r²SCAN+rVV10 gives the band of the O-H stretch of OH bonded to Ga and In (one mode per cell) at the reacting site before the step O-H* + O-HfCl3* → (O)2HfCl2* + HCl (earlier: HfCl4 binds at O-H and loses Cl as HCl) on OH-terminated amorphous InGaZnO₄ (6.9 OH nm⁻²) (1.2 nm² surface cell) (remark: not checked against measurements; one small patch, and a learned potential made the glass) an IR band intensity per simulation cell (electric field along the surface normal) of 24 km/mol.

r²SCAN ΔSCF on r²SCAN+rVV10 geometries gives an F atom (bonded to Pt of the surface; F-surface Pt 2.03 Å) of reacted ClF3 (split into ClF (on Pt) and 2 × F (on Pt)) on pristine platinum (111) substrate (coverage = 0.94/nm2) (remark: its lab check passed, but had no case like this; other products may be lower) a F 1s binding energy (referenced to the Fermi level, calibrated to one measured line) of 681.93 eV.

r2SCAN meta-GGA gives an O atom (bonded to 1 In and 2 Ga; 2.88 Å from the defect) at an O vacancy holding one H (charge -1; as H on metal; the missing O was bonded to 1 In, 1 Ga and 2 Zn; nearest metals Ga at 2.0 Å, Zn at 2.1 Å, Zn at 2.1 Å, In at 2.5 Å and Ga at 3.3 Å) in non-crystalline In–Ga–Zn oxide with [In]:[Ga]:[Zn] = 3:1:2 (remark: such values missed their lab check; a learned potential made the glass; it may ionize in a larger cell; metals trap two of the electrons, and in HSE06 such forms are almost never as stable as charge +1) a nuclear quadrupole coupling constant C_Q of ¹⁷O of 6.10 MHz and a η (EFG) of 0.50.

r2SCAN meta-GGA gives the (101̄0) facet of Pd₂Al₃ (space group #164) (D513, slab thickness 18.2 Å, 1×1 in-plane cell relaxed, cleaved between layers 1.22 Å apart with Al outermost on one side and Pd and Al on the other, for the Al atom 0.13 Å below the outermost atom on the Pd-Al side) an outward displacement from the ideal bulk position of -0.30 Å, a lateral atomic relaxation from the bulk-truncated position of 0.01 Å, a Bader effective charge Q of 1.50 e and a minimum Al-Pd distance of 2.508 Å.

rev-vdW-DF2 gives the reaction HCOOH* + O* → HCOO* + OH* on Ru(0001) precovered with 9.8 O per nm² (supercell area of 1.02 nm²) (remark: this method missed its lab check on clean surfaces' barriers; the saddle is mainly another motion than the bond's breaking) a reverse reaction barrier with respect to separately adsorbed products of 0.84 eV and a TS energy shift, covered minus clean surface, gas-referenced of 0.72 eV.

r2SCAN meta-GGA predicts that an O atom (bonded to 2 Ga and 2 Zn at 1.85 to 2.25 Å) in a-GaZnO (Ga:Zn = 1:1) (non-defective cell, melt-quench realization 4) (remark: such values missed their lab check; a learned potential made the glass) has a nuclear quadrupole coupling constant C_Q of ¹⁷O of -3.46 MHz and a η (EFG) of 0.87.

dielectric-dependent r²SCAN hybrid on r²SCAN geometries predicts that As on Si's site at the Si core of the Frank partial of vacancy type in carborundum (SiC) (space group #186) (polytype 4H, Burgers vector b = 1/4[0001], line sense ⟨11-20⟩, fault lying in (0001), best core structure located, defects 12.3 Å apart along the core) (remark: the same calculation in r2SCAN missed its lab check in Si) has a binding energy to the dislocation in charge state +1 (positive = attractive) of 1.02 eV.

r2SCAN meta-GGA predicts that C trapped at a vacancy of Si in rhodium monosilicide (RhSi) (space group #62) (C adjacent to 5 Rh) has a Bader charge on C of -0.57 e and a QTAIM atomic basin volume of C of 9.7 Å3.

RPBE//rev-vdW-DF2 gives the reaction SiH3CH3* → CH3* + SiH3* on Si-terminated PtSi(011) (axes b < a < c) precovered with 15.8 Si per nm² (supercell area of 1.58 nm²) (remark: the search may have missed a lower arrangement of the layer) a TS energy vs. gas-phase reactant of 2.13 eV.

r2SCAN meta-GGA predicts that dissolved Rh in tantalum heminitride (Ta₂N) (space group #162) (chemical potentials bounded by the elemental phases or spontaneous vacancy formation, competing compounds not considered) (remark: this method missed its lab check) has an activation energy for Ta-vacancy-mediated diffusion at equilibrium under Ta-rich conditions, referenced to the most stable site of 5.37 eV and a Q (V_Ta mechanism, equilibrium, N-rich, from the most stable site) of 3.83 eV.

r²SCAN+rVV10 predicts that a gain peak (mostly the O-H stretch of hydrogen-bonded OH bonded to two Al; the lower in wavenumber of 2 such) in the infrared difference spectrum (after less before, reacting groups only, field normal to the surface, 20 cm-1 line width) of the step O-H* + SiPh(OMe)3 → O-SiPh(OMe)2* + MeOH on hydroxylated α-Al2O3(0001), with 15.3 bridging OH per nm² (1.4 nm² cell) (remark: not checked against measurements; the product may have lower forms) has a gain in integrated IR intensity per cell, taken as that of one line of matching height of 180 km/mol.

BEEF-vdW on rescaled rev-vdW-DF2 geometries gives subsurface interstitial B under the W(110) surface (1.8 B atoms/nm², most stable site 2.15 to 4.3 Å deep) (remark: the same calculation in rev-vdW-DF2 missed its lab check on pure metals) an absorption energy of B relative to BH₃(g) − 3/2 H₂(g) (negative = exothermic) of 1.08 eV and an E − E(B on surface) of 2.12 eV.

r²SCAN+rVV10 gives a gain peak (mostly the O-H stretch of hydrogen-bonded OH bonded to Si) in the infrared difference spectrum (after less before, reacting groups only, field normal to the surface, 20 cm-1 line width) of the step O-H* + Hf(MeCp)2Me(OMe) → O-Hf(MeCp)2Me* + MeOH on hydroxylated α-cristobalite SiO₂(101) (single silanols, 4.9 OH/nm²) (1.6 nm² surface cell) (remark: not checked against measurements; the product may have lower forms) a gain in integrated IR intensity per cell, taken as that of one line of matching height of 190 km/mol.

DFT (PBEsol) predicts that a helium interstitial (Heᵢ) in fcc nickel (in the lowest-energy configuration along its migration path) (remark: the same calculation in RPBE missed its lab check) has an elastic dipole P, with P_ij = P δ_ij (positive for expansion of the host) of 10.3 eV.

r²SCAN+rVV10 gives the reaction O-H* + TiCl4 → O-TiCl3* + HCl (first ligand exchange) on hydroxylated monoclinic ZrO₂(1̄11) surface bearing 2.3 terminal OH, 2.3 bridging OH and 2.3 H₂O per nm² (cell area 1.33 nm²) (remark: this method missed its lab check on barriers; a lower path may exist; other bonds change too) a barrier height ΔE‡ referenced to the adsorbed reactant state of 0.96 eV, a transition state energy E_TS referenced to the non-interacting reactants of -1.28 eV, a reverse activation barrier from an intermediate of 0.94 eV and an overall activation energy (maximum energy increase from any state to any later state, including desorption) of 0.96 eV.

dielectric-dependent range-separated hybrid r²SCAN predicts that Zn adatom on free-standing monolayer 2H-WS₂ (remark: such values missed their lab check) has a (0/+) defect level above the top of the valence band of 0.48 eV, a (0/+) defect level below the bottom of the conduction band of 2.45 eV and a vacuum-aligned ε(+1/0) of -5.95 eV.